Relaxed structures from a DFT study of interstitial H near the interface of SiO2 on the polar faces of 4H-SiC (model 3)

They can include metastable forms and reference structures, such as a clean host or a free molecule. Learned potentials proposed many of the starting structures, and made any amorphous part.

A periodic cell (C182H17O124Si238, net moment 1 μB), relaxed in HSE06:
561
Lattice="10.6704 11.089 0 -11.524 11.089 0 -0.2774 0.1456 26.3739" pbc="T T T"
C 4.117 4.493 0.606
C 3.266 7.485 0.588
C 3.678 15.57 0.629
C 2.85 18.564 0.609
C -0.978 3.015 0.742
C 5.499 9.649 0.687
C -0.395 11.15 0.726
C -3.495 11.859 0.689
C 7.599 11.878 0.679
C -6.511 12.611 0.739
C 4.592 12.614 0.726
C -1.397 14.1 0.747
C -4.387 14.843 0.678
C 6.692 14.852 0.698
C 0.029 0.053 0.759
C 1.946 2.184 0.762
C 1.144 5.221 0.751
C -1.819 5.971 0.799
C -4.808 6.728 0.771
C 6.308 6.709 0.767
C 0.321 8.171 0.775
C -2.641 8.976 0.776
C 8.507 8.971 0.832
C 2.405 10.415 0.842
C 1.53 13.28 0.789
C 0.72 16.308 0.766
C -2.234 17.052 0.81
C -0.097 19.259 0.808
C -5.645 9.691 0.925
C -8.698 10.418 0.871
Si -2.262 4.245 1.332
Si 2.858 5.74 1.265
Si 5.005 7.941 1.303
Si 4.179 10.885 1.3
Si -1.76 12.352 1.284
Si 9.337 12.354 1.286
Si -4.792 13.105 1.317
Si 6.301 13.114 1.327
Si -7.82 13.843 1.25
Si 3.282 13.837 1.278
Si -2.681 15.327 1.335
Si -5.677 16.064 1.302
Si 5.406 16.078 1.313
Si 2.431 16.824 1.286
Si 0.716 3.499 1.351
Si -0.119 6.457 1.368
Si -3.092 7.209 1.351
Si -6.102 7.952 1.355
Si 2.016 8.659 1.368
Si -0.899 9.446 1.358
Si -3.94 10.185 1.426
Si 7.17 10.181 1.372
Si -6.948 10.913 1.395
Si 0.293 14.588 1.365
Si -0.539 17.544 1.385
Si -3.501 18.289 1.366
Si 1.599 19.747 1.385
Si -1.3 20.534 1.421
Si -9.915 11.636 1.642
Si 1.187 11.629 1.632
C 0.737 3.501 3.24
C -2.253 4.238 3.224
C 2.877 5.732 3.177
C -3.095 7.218 3.237
C -6.102 7.933 3.244
C 5.001 7.941 3.2
C 7.159 10.161 3.244
C 4.16 10.886 3.209
C -1.8 12.364 3.208
C 9.293 12.366 3.208
C -4.803 13.108 3.209
C 6.293 13.109 3.212
C 3.288 13.848 3.192
C -7.814 13.854 3.179
C -2.677 15.324 3.227
C -5.671 16.066 3.194
C 5.42 16.071 3.204
C 2.45 16.817 3.195
C -3.516 18.302 3.245
C -0.108 6.461 3.251
C 2.028 8.666 3.255
C -0.943 9.424 3.252
C -3.931 10.167 3.287
C -6.958 10.907 3.279
C 0.312 14.589 3.251
C -0.532 17.548 3.265
C 1.607 19.755 3.274
C -1.353 20.515 3.296
C -9.923 11.637 3.431
C 1.175 11.629 3.419
Si 2.449 4.006 3.833
Si -3.532 5.477 3.842
Si 4.577 6.214 3.829
Si -3.092 13.596 3.844
Si 8.004 13.599 3.843
Si -6.095 14.344 3.824
Si 5.004 14.345 3.831
Si 2.023 15.091 3.845
Si -3.956 16.561 3.843
Si 0.298 1.796 3.917
Si -0.542 4.739 3.863
Si 1.601 6.944 3.867
Si -1.384 7.698 3.872
Si -4.384 8.433 3.87
Si 6.714 8.431 3.852
Si -7.366 9.17 3.893
Si 3.732 9.167 3.861
Si 0.749 9.88 3.933
Si -2.222 10.653 3.885
Si 8.872 10.653 3.878
Si -5.232 11.391 3.876
Si 5.867 11.385 3.854
Si 2.908 12.133 3.896
Si -8.201 12.151 3.924
Si -0.125 12.882 3.915
Si -0.968 15.826 3.872
Si 4.147 17.302 3.856
Si 1.177 18.033 3.883
Si -1.805 18.785 3.888
Si 0.334 20.976 3.957
C 2.455 4.004 5.736
C -3.527 5.476 5.738
C 4.581 6.216 5.726
C 6.714 8.428 5.744
C 5.868 11.382 5.745
C -3.092 13.6 5.741
C 8.003 13.601 5.739
C -6.088 14.345 5.723
C 5.01 14.345 5.727
C 2.029 15.09 5.744
C -3.953 16.563 5.737
C 4.152 17.301 5.747
C 0.311 1.79 5.794
C -0.533 4.742 5.755
C 1.605 6.952 5.759
C -1.385 7.698 5.765
C -4.383 8.427 5.758
C -7.366 9.173 5.78
C 3.732 9.172 5.755
C 0.75 9.898 5.81
C -2.228 10.648 5.774
C 8.862 10.648 5.768
C -5.228 11.386 5.762
C -8.209 12.143 5.798
C 2.895 12.132 5.778
C -0.112 12.877 5.792
C -0.958 15.829 5.763
C 1.179 18.04 5.773
C -1.81 18.785 5.776
C 0.329 20.991 5.828
Si -5.664 16.072 6.349
Si 0.751 3.517 6.386
Si -2.24 4.244 6.357
Si 2.881 5.723 6.372
Si -0.102 6.467 6.384
Si -3.094 7.2 6.37
Si -6.089 7.934 6.383
Si 5.007 7.935 6.368
Si 2.033 8.669 6.404
Si -0.959 9.414 6.414
Si -3.943 10.149 6.378
Si 7.151 10.147 6.371
Si -6.934 10.897 6.395
Si 4.165 10.892 6.383
Si -9.923 11.645 6.416
Si 1.176 11.639 6.403
Si -1.815 12.373 6.388
Si 9.279 12.374 6.386
Si -4.805 13.113 6.357
Si 6.291 13.11 6.352
Si -7.79 13.869 6.377
Si 3.309 13.862 6.373
Si 0.325 14.603 6.391
Si -2.666 15.331 6.36
Si 5.434 16.071 6.357
Si 2.454 16.809 6.386
Si -0.527 17.554 6.394
Si -3.522 18.288 6.368
Si 1.607 19.758 6.422
Si -1.386 20.504 6.416
C -2.229 4.248 8.237
C -4.806 13.11 8.236
C 6.29 13.106 8.233
C -2.655 15.337 8.239
C -5.665 16.075 8.234
C 5.433 16.073 8.24
C -3.514 18.291 8.249
C 0.758 3.515 8.273
C 2.879 5.726 8.262
C -0.093 6.476 8.274
C -3.085 7.202 8.252
C -6.091 7.932 8.268
C 5.006 7.933 8.255
C 2.031 8.675 8.293
C -0.954 9.418 8.302
C -3.942 10.14 8.262
C 7.153 10.139 8.257
C -6.938 10.893 8.273
C 4.159 10.891 8.263
C -9.925 11.644 8.305
C 1.174 11.642 8.296
C -1.81 12.37 8.261
C 9.285 12.368 8.259
C -7.794 13.866 8.255
C 3.303 13.861 8.252
C 0.332 14.603 8.277
C 2.452 16.813 8.273
C -0.52 17.564 8.282
C 1.604 19.763 8.307
C -1.383 20.508 8.305
Si -3.943 3.752 8.833
Si -4.371 14.844 8.833
Si 2.037 2.285 8.918
Si -0.954 3.003 8.871
Si 4.149 4.492 8.885
Si 1.177 5.24 8.907
Si -1.799 5.979 8.877
Si -4.79 6.711 8.868
Si 6.305 6.713 8.862
Si 3.303 7.439 8.916
Si 0.327 8.195 8.942
Si -2.655 8.914 8.919
Si -5.655 9.657 8.886
Si 5.441 9.657 8.88
Si -8.643 10.402 8.921
Si 2.454 10.401 8.913
Si -0.538 11.146 8.929
Si 10.557 11.146 8.931
Si -3.518 11.871 8.861
Si 7.578 11.87 8.859
Si -6.524 12.628 8.872
Si 4.573 12.624 8.87
Si 1.611 13.371 8.918
Si -1.38 14.092 8.874
Si 3.723 15.577 8.889
Si 0.751 16.328 8.915
Si -2.227 17.068 8.879
Si 2.877 18.527 8.927
Si -0.101 19.285 8.948
Si -3.084 20.003 8.918
C -0.95 2.992 10.748
C -3.936 3.754 10.694
C -4.78 6.715 10.743
C -3.522 11.859 10.729
C 7.574 11.857 10.729
C -4.363 14.846 10.693
C -5.208 17.806 10.737
C -0.118 0.066 10.838
C 4.142 4.493 10.775
C 1.174 5.243 10.805
C -1.779 5.983 10.76
C 3.295 7.435 10.824
C -2.642 8.903 10.829
C -5.656 9.65 10.767
C 5.439 9.651 10.762
C -8.644 10.407 10.811
C 2.452 10.407 10.806
C -0.543 11.155 10.837
C -6.532 12.626 10.752
C 4.564 12.624 10.751
C -9.48 13.38 10.823
C 1.616 13.379 10.825
C -1.377 14.082 10.751
C 3.716 15.578 10.78
C 0.748 16.332 10.812
C -2.206 17.074 10.761
C 2.87 18.522 10.834
C -3.071 19.993 10.827
C 0.336 8.21 10.859
C -0.091 19.3 10.864
Si -2.218 4.247 11.301
Si -5.225 4.985 11.297
Si -4.804 13.113 11.272
Si 6.292 13.11 11.273
Si -2.644 15.338 11.302
Si -5.652 16.077 11.294
Si 0.736 3.518 11.403
Si -3.074 7.158 11.429
Si -6.074 7.92 11.385
Si 5.02 7.92 11.378
Si -3.943 10.139 11.377
Si 7.151 10.137 11.376
Si -6.926 10.894 11.385
Si 4.169 10.893 11.384
Si -9.921 11.651 11.43
Si 1.177 11.65 11.433
Si -1.859 12.384 11.42
Si 9.236 12.383 11.421
Si 0.31 14.607 11.407
Si -3.503 18.248 11.428
Si 2.868 5.705 11.466
Si -0.088 6.479 11.456
Si -9.048 8.699 11.491
Si 2.048 8.699 11.485
Si -0.948 9.438 11.506
Si -7.765 13.872 11.461
Si 3.332 13.869 11.466
Si 2.443 16.792 11.474
Si -0.514 17.57 11.46
Si -1.377 20.527 11.506
C -2.189 4.259 13.121
C -5.241 4.992 13.11
C -4.808 13.093 13.079
C 6.287 13.089 13.081
C -2.614 15.351 13.123
C -5.669 16.083 13.106
C 5.027 7.887 13.248
C -3.954 10.114 13.247
C 7.139 10.111 13.248
C 0.708 3.526 13.281
C -6.067 7.887 13.257
C -6.902 10.891 13.267
C 4.191 10.889 13.268
C -9.918 11.686 13.309
C 1.179 11.686 13.315
C -1.914 12.397 13.343
C 9.181 12.395 13.345
C 0.282 14.616 13.286
C 2.862 5.683 13.422
C -0.062 6.493 13.375
C -3.069 7.109 13.352
C -9.012 8.73 13.425
C 2.082 8.729 13.419
C -7.728 13.879 13.436
C 3.369 13.877 13.444
C 2.438 16.772 13.433
C -0.486 17.586 13.378
C -3.497 18.199 13.351
C -0.938 9.464 13.462
C -1.369 20.554 13.46
Si 0.238 1.803 13.828
Si -2.817 2.66 13.844
Si 4.63 6.146 13.842
Si -4.352 8.357 13.827
Si 6.739 8.354 13.825
Si -5.194 11.429 13.758
Si 5.9 11.425 13.76
Si -0.189 12.893 13.832
Si -3.243 13.752 13.843
Si -0.584 4.766 13.878
Si -3.561 5.268 13.864
Si 3.856 9.166 13.949
Si -8.163 12.121 13.899
Si 2.933 12.119 13.911
Si -5.875 14.398 13.87
Si 5.222 14.395 13.874
Si -1.009 15.86 13.88
Si -3.989 16.36 13.862
Si 4.208 17.234 13.852
Si 2.389 3.921 14.024
Si 1.65 7.005 14.024
Si -1.382 7.689 14.001
Si -7.235 9.17 13.955
Si -10.293 10.001 14.049
Si -2.313 10.663 13.975
Si 8.779 10.662 13.978
Si 1.961 15.009 14.033
Si 1.226 18.094 14.032
Si -1.81 18.779 14.001
Si 0.808 10.001 14.057
C -3.934 3.734 15.086
C -4.363 14.828 15.083
O 0.094 1.878 15.439
O 6.704 8.246 15.449
O 6.038 11.642 15.374
O -5.052 11.652 15.372
O -0.342 12.968 15.442
O -0.885 4.833 15.511
O -6.232 5.947 15.461
O 4.846 5.95 15.451
H -1.399 7.662 15.483
O -4.374 8.263 15.452
O -8.106 11.939 15.52
O 2.992 11.937 15.534
O -1.31 15.943 15.512
H -1.831 18.755 15.483
O 4.231 9.143 15.579
O -6.848 9.157 15.584
O -2.619 10.658 15.607
O 8.466 10.655 15.611
O 2.055 3.642 15.655
O 1.77 7.208 15.661
O -10.097 10.257 15.692
O 1.011 10.255 15.702
O 1.618 14.732 15.664
O 1.351 18.296 15.67
H -3.928 3.727 16.17
H -4.36 14.825 16.167
Si -3.954 11.108 16.423
Si 7.123 11.08 16.429
Si 1.022 2.656 16.499
Si 5.551 8.738 16.47
Si -5.523 8.759 16.474
Si 0.579 13.748 16.507
Si -9.137 11.267 16.563
Si 1.965 11.267 16.585
Si 4.703 6.051 17.044
Si -0.571 4.883 17.093
Si -6.365 6.056 17.055
Si -1 15.994 17.095
Si 1.864 6.768 17.214
Si 1.454 17.855 17.223
O 6.305 9.937 17.256
O -4.768 9.966 17.259
O -9.817 12.544 17.315
O 1.269 12.547 17.322
O 7.519 12.248 17.447
O -3.524 12.317 17.389
O 0.025 3.436 17.501
O 0.591 5.885 17.487
O 3.174 5.88 17.469
O -5.86 7.542 17.483
O 5.211 7.53 17.486
O -0.431 14.533 17.497
O 0.188 16.962 17.5
O 2.773 16.983 17.481
O -8.39 10.53 17.774
O 2.71 10.544 17.809
O -6.023 15.948 17.754
O 5.1 15.951 17.773
O -1.747 5.464 18.041
O -2.179 16.624 18.017
O 1.837 7.855 18.41
O 1.418 18.944 18.419
Si 7.201 12.713 18.936
Si -3.831 12.832 18.863
O 6.629 14.22 18.94
O -4.404 14.337 18.907
Si 5.324 15.145 19.152
Si -5.751 15.2 19.151
Si -1.454 6.263 19.448
O -0.564 7.633 19.428
Si -8.513 10.541 19.381
Si 2.589 10.529 19.422
Si -1.88 17.391 19.44
O -0.984 18.759 19.446
O -4.945 11.868 19.545
O -6.97 14.234 19.6
O 4.057 14.229 19.571
Si 0.931 8.21 19.718
O 6.119 11.746 19.669
O -2.464 12.756 19.727
Si 0.518 19.318 19.724
O -7.255 9.609 19.837
O -9.92 9.841 19.829
O 1.172 9.82 19.841
O 8.588 12.635 19.765
O -2.916 6.701 19.944
O 3.846 9.616 19.908
O -8.441 12.036 20.012
O -3.326 17.804 20.008
O 2.642 12.022 20.064
O -5.057 5.134 20.312
O -5.507 16.314 20.288
O -1.093 16.293 20.346
O -0.712 5.195 20.424
O -5.248 7.754 20.412
O 5.893 7.865 20.529
Si -4.296 6.489 20.733
Si -7.631 13.255 20.718
Si 3.436 13.271 20.731
Si -4.73 17.64 20.779
Si -6.27 8.9 20.889
Si 4.787 8.937 21.035
Si -5.173 11.706 21.136
O 1.384 7.61 21.163
O 1.006 18.741 21.172
Si 5.865 11.688 21.279
Si -2.428 12.822 21.337
O -5.321 10.118 21.446
Si 8.658 12.703 21.371
O -6.466 12.541 21.598
O 4.619 12.642 21.641
O 5.587 10.165 21.742
O -8.518 14.143 21.727
O 2.531 14.174 21.713
O -1.582 3.09 21.797
Si -0.714 4.437 21.849
O -2.087 14.315 21.804
Si -1.141 15.619 21.808
O -3.888 12.341 21.88
O 3.823 8.142 22.045
O -7.208 8.19 22.007
O 9.686 11.635 21.996
O -1.362 11.808 21.979
O 7.19 12.315 21.961
O 2.832 5.701 22.088
O 2.434 16.817 22.1
O -3.92 6.307 22.292
Si 2.49 7.273 22.296
Si 2.124 18.397 22.294
O 0.755 4.121 22.407
O 0.307 15.272 22.397
O -4.402 17.406 22.35
Si 2.352 4.245 22.602
Si 1.905 15.366 22.599
O -1.848 16.68 22.781
O -1.458 5.383 22.906
O -2.094 9.64 23.261
O -2.692 20.612 23.293
Si -2.846 5.965 23.435
Si -1.509 11.128 23.43
Si -3.27 17.018 23.427
Si 9.518 10.982 23.457
O -4.536 8.663 23.766
O 2.035 7.591 23.855
Si -5.779 9.726 23.908
O 1.717 18.722 23.861
O -11.21 11.034 24.135
O -0.041 11.193 24.087
O 2.751 4.172 24.185
O -2.395 7.278 24.244
O 2.271 15.261 24.187
Si -3.003 8.749 24.258
O -2.487 11.91 24.446
O -3.695 15.851 24.432
O -2.968 18.28 24.367
O -3.483 5.017 24.547
O 6.456 8.693 24.52
O 8.57 11.809 24.454
Si -3.46 19.786 24.453
O -6.215 15.242 24.616
O 3.961 9.115 24.699
O -5.059 10.974 24.681
O 5.901 11.169 24.703
O -4.466 13.42 24.709
O 6.857 13.563 24.677
O 4.803 15.055 24.663
O 4.084 6.404 24.769
O -6.895 8.959 24.817
O 3.69 17.405 24.785
Si 3.935 4.819 25.11
Si -7.831 7.672 25.092
Si 3.177 7.73 25.054
Si 3.476 15.833 25.131
Si 5.371 9.712 25.205
Si -3.917 12 25.208
Si 7.167 12.085 25.199
Si -4.752 14.907 25.196
Si 6.311 14.953 25.226
Si -10.693 11.486 25.587
Si 0.43 11.543 25.573
O 1.355 1.973 25.736
O -2.868 9.385 25.729
O 8.57 9.366 25.823
O -9.329 10.575 25.825
O 1.756 10.587 25.805
O 0.965 13.103 25.755
H -1.22 3.184 26.019
H 0.812 5.352 26.028
H -5.082 6.894 26.05
H 6.056 6.86 26.047
H -6.793 12.682 26.017
H 4.312 12.749 26.002
H -1.635 14.276 26.024
H 0.389 16.442 26.042
H -2.071 6.14 26.083
H 0.058 8.306 26.052
H -2.482 17.217 26.096
H -0.374 19.417 26.085
H -5.913 9.891 26.228
